DFT results

calcium gallium germanide Ca5Ga2Ge [I4/mcm] by r2SCAN meta-GGA → Ge quadrupolar coupling magnitude 0.363 MHz, maximum germanium nuclear quadrupole resonance (NQR) frequency 0.060 MHz
intermetallic SrIr2CuGa4 [R-3m] by r2SCAN meta-GGA → Ir quadrupolar coupling magnitude 124 MHz, maximum iridium nuclear quadrupole resonance (NQR) frequency 61.9 MHz
intermetallic Mg4AuBi [P4/mmm] by r2SCAN meta-GGA → Au quadrupolar coupling magnitude 205 MHz, maximum gold nuclear quadrupole resonance (NQR) frequency 102 MHz
SmIr3B2 [P6/mmm] by r2SCAN meta-GGA → B quadrupolar coupling magnitude 0.251 MHz, maximum boron nuclear quadrupole resonance (NQR) frequency 0.125 MHz
intermetallic V2Pd5Au [Pbam] by r2SCAN meta-GGA → Au quadrupolar coupling magnitude 155 MHz, maximum gold nuclear quadrupole resonance (NQR) frequency 77.6 MHz
magnesium mercury fluoride Mg2HgF6 [P-31m] by r2SCAN meta-GGA → Hg quadrupolar coupling magnitude 6.99 MHz, maximum mercury nuclear quadrupole resonance (NQR) frequency 3.49 MHz
NiOsF6 [R-3] by r²SCAN+U → Os quadrupolar coupling magnitude 915 MHz, maximum osmium nuclear quadrupole resonance (NQR) frequency 458 MHz
intermetallic SrAuGa4 [Cmcm] by r2SCAN meta-GGA → Au quadrupolar coupling magnitude 42.0 MHz, maximum gold nuclear quadrupole resonance (NQR) frequency 21.1 MHz
intermetallic SrAuZn2Ga [Imm2] by r2SCAN meta-GGA → Au quadrupolar coupling magnitude 124 MHz, maximum gold nuclear quadrupole resonance (NQR) frequency 70.4 MHz
potassium gold fluoride KAu2F7 [C2/c] by r2SCAN meta-GGA → Au quadrupolar coupling magnitude 318 MHz, maximum gold nuclear quadrupole resonance (NQR) frequency 171 MHz
MgIrNbO6 [P42nm] by r2SCAN meta-GGA → Ir quadrupolar coupling magnitude 493 MHz, maximum iridium nuclear quadrupole resonance (NQR) frequency 249 MHz
intermetallic Ba2Au3Ga6 [P-62m] by r2SCAN meta-GGA → Au quadrupolar coupling magnitude 47.9 MHz, maximum gold nuclear quadrupole resonance (NQR) frequency 25.5 MHz
Ni2AuGa2 [P4/mbm] by r2SCAN meta-GGA → Au quadrupolar coupling magnitude 45.3 MHz, maximum gold nuclear quadrupole resonance (NQR) frequency 22.7 MHz
potassium calcium mercury chloride K2CaHgCl6 [R3] by r²SCAN+rVV10 → Hg quadrupolar coupling magnitude 29.3 MHz, maximum mercury nuclear quadrupole resonance (NQR) frequency 14.7 MHz
intermetallic Sr2Au2In3 [C2/m] by r2SCAN meta-GGA → Au quadrupolar coupling magnitude 142 MHz, maximum gold nuclear quadrupole resonance (NQR) frequency 74.6 MHz
Ca6Zn2N [P21/c] by r2SCAN meta-GGA → N quadrupolar coupling magnitude 0.148 MHz, maximum nitrogen nuclear quadrupole resonance (NQR) frequency 0.126 MHz